Calculated properties

| crystal | system | functional | remark | result |
|---|---|---|---|---|
| α-cristobalite SiO2(101) with 4.9 single silanols per nm² | Cl atom (bonded to Al; one of 5 alike) of intact adsorbed Al2Cl6, coverage 0.61 per nm² | r2SCAN ΔSCF on r2SCAN+rVV10 geometries | its lab check passed, but had no case like this; partly dissociated, with a bond stretched by over 18%; at best metastable, as a reacted form is lower | Cl 2p3/2 binding energy (referenced to the vacuum level of the adsorbate-free surface, calibrated to one measured line) 205.22 eV |
| amorphous InGaZnO4 of low density (5.53 g/cm³) | O atom (bonded to 2 In and 1 Zn; 3.60 Å from the defect) at an O vacancy holding two H (charge 0; as two H on metals; the missing O was bonded to 2 In and 1 Zn; nearest metals In at 2.0 Å, Zn at 2.1 Å, In at 2.1 Å, Zn at 3.6 Å and Zn at 3.6 Å) | HSE06 on r2SCAN geometries | such values missed their lab check; a learned potential made the glass | electric quadrupole coupling constant C_Q of the O-17 nucleus 5.48 MHz |